First-principles data

crystal	symmetry	system	method	remark	result
ReCoB	-	(100) surface slab, thickness ≈ 8 Å, Pt substituted for the outermost Co	GGA-PBE	-	density of states within about 0.2 eV of the Fermi level 0.684 states/eV per atom
ThCoSi$_{3}$	I4mm	-	r²SCAN	-	density of states within about 0.2 eV of the Fermi level 0.311 states/eV per atom
HfZrTiSe$_{6}$	Cm	-	r2SCAN+rVV10	doubtful	density of states within about 0.2 eV of the Fermi level 0.085 states/eV per atom
ordered Sn$_{0.5}$Ge$_{0.25}$Si$_{0.25}$	-	(010) surface slab, ~8 Å thick, indexed on the ordered crystal's axes, outermost Ge replaced by Pb	r²SCAN	-	density of states within about 0.2 eV of the Fermi level 0.432 states/eV per atom
bcc molybdenum	-	-	revPBE	-	density of states within about 0.2 eV of the Fermi level 0.623 states/eV per atom; mean Fermi velocity 7.863 10⁵ m/s
TiNiSi2	Pmn21	-	GGA-PBEsol	-	density of states within about 0.2 eV of the Fermi level 0.346 states/eV per atom
A15 tantalum	-	-	PBE+rVV10L	-	density of states within about 0.2 eV of the Fermi level 0.963 states/eV per atom
Al$_{3}$NPSb	Cm	-	GGA-PBEsol	-	density of states within about 0.2 eV of the Fermi level 0.178 states/eV per atom
Ga$_{2}$Ta$_{3}$(100)	P4/mbm	slab thickness = 10.2 Å	GGA-PBEsol	-	density of states within about 0.2 eV of the Fermi level 0.664 states/eV per atom
MnP-type nickel monosilicide(100)	-	slab thickness = 10.3 Å	GGA-PBEsol	-	density of states within about 0.2 eV of the Fermi level 0.411 states/eV per atom
lautite (CuAsS)	Pnma	(001) face, slab thickness = 5.4 Å	LDA	-	density of states within about 0.2 eV of the Fermi level 0.258 states/eV per atom
NiCu$_{5}$	C2/m	-	r²SCAN	-	density of states within about 0.2 eV of the Fermi level 0.383 states/eV per atom
FeB-type hafnium monosilicide(100)	Pnma	slab thickness = 6.8 Å	r2SCAN+rVV10	-	density of states within about 0.2 eV of the Fermi level 0.415 states/eV per atom
TaWO$_{4}$(010)	Cmmm	slab thickness = 10.6 Å	GGA-PBEsol	doubtful	density of states within about 0.2 eV of the Fermi level 0.411 states/eV per atom
D019 Ti3Sn	P63/mmc	(0001) surface, 7.1 Å film	GGA-PBE	-	density of states within about 0.2 eV of the Fermi level 2.036 states/eV per atom
HfNb$_{2}$TiC$_{4}$(010)	C2/m	slab thickness = 4.7 Å	r²SCAN	-	density of states within about 0.2 eV of the Fermi level 0.500 states/eV per atom
Hf2SSeTe2	Cm	-	PBE+D3(BJ)	-	density of states within about 0.2 eV of the Fermi level 0.155 states/eV per atom
Ga$_{2}$NAs	R3m	-	GGA-PBEsol	-	density of states within about 0.2 eV of the Fermi level 0.129 states/eV per atom
MoPt2-type VPt$_{2}$(001)	-	slab thickness = 16.9 Å	GGA-PBEsol	-	density of states within about 0.2 eV of the Fermi level 1.046 states/eV per atom
MoP4	C2/c	(001) surface, 8.2 Å film	GGA-PBE	-	density of states within about 0.2 eV of the Fermi level 0.400 states/eV per atom
LaPd2In	P63/mmc	(10-10) surface, 12.0 Å film	GGA-PBE	-	density of states within about 0.2 eV of the Fermi level 0.613 states/eV per atom
Co	-	(0001) film, about 14 Å thick, with Pd for the outermost Co	GGA-PBE	-	density of states within about 0.2 eV of the Fermi level 0.990 states/eV per atom; spin polarisation near the Fermi level -63.74 %; largest spin moment on one atom 1.773 μB
rhodium (Rh)	-	(11$\bar{2}$0) surface slab, thickness ≈ 8 Å, Mo substituted for the outermost Rh	GGA-PBE	-	density of states within about 0.2 eV of the Fermi level 1.758 states/eV per atom
B1 vanadium carbide(001)	-	slab thickness = 10.3 Å	GGA-PBEsol	-	density of states within about 0.2 eV of the Fermi level 0.549 states/eV per atom